Task: estimate the vdW-DF3-opt1 result for a phosphorus dopant on a boron site in AlB2-type YB2 (1/16 substitution) (remark: doubtful: it includes the strain energy of another functional's geometry).
Answer: substitutional energy -1.32 eV

Task: estimate the DFT-PBEsol result for a lutetium dopant on a barium site (10-fold site) in BaIrO3 (space group C2/c, No. 15) (1/6 substitution).
Answer: substitutional energy -0.67 eV

Task: estimate the vdW-DF2 result for Si substituting for Al in purple plague (AuAl2) (space group Fm-3m) (1 in 16) (remark: doubtful: it includes the strain energy of another functional's geometry).
Answer: substitutional energy 1.48 eV

Task: estimate the DFT (LDA) result for a carbon dopant on a germanium site in ordered Ge0.125Si0.875 (space group P2/c, No. 13) (1/4 substitution).
Answer: substitutional energy 1.14 eV

Q: What does GAM give for an indium dopant on a silicon site in ThSiSe (space group I4/mmm, No. 139) (1/10 substitution) (remark: doubtful: it includes the strain energy of another functional's geometry)?
A: The substitutional energy is 0.79 eV.

Task: estimate the rev-vdW-DF2 result for a bromine dopant on an arsenic site in SC16 GaAs (space group Pa-3, No. 205) (1/16 substitution) (remark: doubtful: it includes the strain energy of another functional's geometry).
Answer: substitutional energy 0.06 eV

Q: What does r2SCAN+rVV10 give for a nitrogen dopant on a sulfur site (site 4 of 8) in Ta2WSnS8 (space group P1, No. 1) (1/16 substitution) (remark: doubtful: it includes the strain energy of another functional's geometry)?
A: The substitutional energy is 0.63 eV.

Task: estimate the DFT-PBEsol result for V substituting for Ta (site 1 of 3) in TaSe2 (space group P-6m2) (1 in 12) (remark: doubtful: it includes the strain energy of another functional's geometry).
Answer: substitutional energy 0.45 eV